First-principles data

We ran MACE-MPA-0 (machine-learned potential) on Hg2Cd3Se4Te (space group #44) and found that its cell volume per atom is 31.8 Å3/atom.

When Ta2Ti2Cu3 (space group P3m1) is calculated with PET-MAD-S 1.6 (machine-learned potential), the cell volume per atom is 14.7 Å3/atom.

When CH6N3O4Re (space group #2) is calculated with HSE06+D3(BJ), the threshold energy for strong absorption (10 per micrometer) is 5.654 eV, the optical reflectivity at a wavelength of 589 nm is 8.528 %, the real refractive index (589 nm) is 1.825, the Im(ñ) at 589 nm is 0.000, the real refractive index (193 nm) is 1.524 and the Im(ñ) at 193 nm is 1.098.

We ran EAM (force field) on CuTi4Al5 (space group #123) and found that its cell volume per atom is 16.9 Å3/atom.